Simulation summary

[PBEsol on HSE06 geometries] monoclinic zirconia [P2_1/c], Ga_Zr center, charge +2, spin 3/2, about C1 symmetry, nucleus: O with 2 Zr at 2.05 to 2.11 Å and 1 O at 2.30 Å, 3.07 Å from the atom with the most spin (remark: a lower, rearranged state exists): isotropic hyperfine parameter a for ¹⁷O = -8.99 MHz, anisotropic ¹⁷O hyperfine coupling constant b (A∥ = a + 2b) = -25.9 MHz, eQV_zz/h at the ¹⁷O nucleus = -8.45 MHz, net unpaired spin inside the atomic Voronoi polyhedron = 0.530 electrons
[DD-PBE0 on HSE06 geometries] sapphire (alumina), Ga_Al–N_O complex, charge +2, spin 1/2, about C1 symmetry, nucleus: O with 4 Al at 1.84 to 2.01 Å, 2.41 Å from the atom with the most spin: isotropic hyperfine parameter a for ¹⁷O = -15.6 MHz, anisotropic ¹⁷O hyperfine coupling constant b (A∥ = a + 2b) = -12.8 MHz, eQV_zz/h at the ¹⁷O nucleus = 2.38 MHz, net unpaired spin inside the atomic Voronoi polyhedron = 0.069 electrons